DFT results

Task: estimate the r²SCAN+rVV10, from the optical spectrum result for delafossite PdRhO2.
Answer: intraband plasma frequency 3.44 eV

Q: What does r²SCAN, from the optical spectrum give for ZrBe13 in Fm-3c?
A: The intraband plasma frequency is 4.28 eV.

Q: What does PBEsol, from the optical spectrum give for NaBaPt2P2 in P-6m2, hexagonal (wavelength: 532, thickness: 10)?
A: The intraband plasma frequency is 5.06 eV.

Task: estimate the r²SCAN+rVV10, from the optical spectrum result for NaAc2Cu3O6 in C2/m, monoclinic.
Answer: intraband plasma frequency 3.67 eV

Task: estimate the r²SCAN, from the optical spectrum result for nickel(II) sulfide (NiS) in R3m, rhombohedral.
Answer: intraband plasma frequency 2.68 eV

Task: estimate the r²SCAN, from the optical spectrum result for Cs2AuSn2 in C2/c, monoclinic.
Answer: intraband plasma frequency 1.92 eV

Task: estimate the r²SCAN, from the optical spectrum result for CuZnAl in P-3m1.
Answer: intraband plasma frequency 7.59 eV

Task: estimate the r²SCAN+rVV10, from the optical spectrum result for BaCu2P2 in I4/mmm, tetragonal.
Answer: intraband plasma frequency 4.58 eV

Task: estimate the PBE, from the optical spectrum result for YPt2Al2 in I4/mmm, tetragonal (wavelength: 633, thickness: 10).
Answer: intraband plasma frequency 6.02 eV

Q: What does r²SCAN+rVV10, from the optical spectrum give for SrAg2Sn2 in I4/mmm?
A: The intraband plasma frequency is 5.46 eV.

Task: estimate the r²SCAN, from the optical spectrum result for NbW2MoS8 in Pmm2, orthorhombic.
Answer: intraband plasma frequency 1.72 eV

Q: What does PBEsol, from the optical spectrum give for CaCdTl4 in Cmmm, orthorhombic (wavelength: 300, thickness: 10)?
A: The intraband plasma frequency is 5.92 eV.